Simulation summary

Crystal  Symmetry  System  Method  Result
clinoenstatite-type magnesium metagermanate  -  (001)-oriented surface, 7.6 Å film  PBE0@PBE  E_vac − E_VBM 8.34 eV
gallium  R3̄m, No. 166  (0001)-oriented surface, 18.4 Å film  rev-vdW-DF2  DOS within ~0.2 eV of E_F 0.410 states/eV per atom